Computed values

[rev-vdW-DF2 on r2SCAN+rVV10 geometries] Si32P4O74 model of phosphosilicate glass with one phosphorus atom per eight silicon atoms, reaction Si-O + H2S → Si-SH + H-O of one molecule with one Si-O bond, at one 1.62 Å bond picked for a low transition state, with the attacked Si bonded to 4 O, and the leaving O to 2 Si at an angle of 132° to the bond (remark: barely checked against measurements; the glass is a bond-switching model; probably about 0.2 eV too low, to judge by coupled cluster on molecules): reaction barrier measured from the free molecule and the empty glass = 1.07 eV, activation barrier ΔE‡ referenced to the molecule's most stable precursor state at the bond = 1.20 eV